Calculated properties

(001) HfNbO₄ surface [P2₁/c], 10.6 Å thick film by BLYP (remark: doubtful: it includes the strain energy of another functional's geometry) => surface energy σ 1.08 J/m^2
(112̄0) CoNi surface [P6̄m2], 7.3 Å thick film by r²SCAN (remark: doubtful: it includes the strain energy of another functional's geometry) => surface energy σ 2.59 J/m^2
(112̄0) CdMgSSe surface [R3m], 4.2 Å thick film by LDA (remark: doubtful: it includes the strain energy of another functional's geometry) => surface energy σ 0.48 J/m^2
(100) TiNiGeSi surface [Pmn2₁], 7.7 Å thick film by GGA-PBE => surface energy σ 1.15 J/m^2
Pb4SSe3 [P4/mmm], (110) surface, 9.1 Å film by GGA-PBEsol => surface energy σ 0.30 J/m^2
(112̄0) Hg₂PBr surface [R3m], 8.7 Å thick film by GGA-PBE => surface energy σ 0.02 J/m^2
B2 RuAl [Pm-3m], (110) surface, 10.5 Å film by PET-OMat-S (machine-learned potential) => surface energy σ 2.11 J/m^2
(010) ordered GeS₀.₅Se₀.₅ surface [Cm], 9.6 Å thick film by RPBE (remark: doubtful: it includes the strain energy of another functional's geometry) => surface energy σ 0.08 J/m^2